First-principles data

| Crystal | Symmetry | Case | Functional | Remark | D(E) averaged from about 0.2 eV below to about 0.2 eV above EF [states/eV per atom] |
|---|---|---|---|---|---|
| YbAl2Ge2 | P-3m1 | (0001) surface, 20.2 Å film | DFT (PBEsol) | doubtful | 1.298 |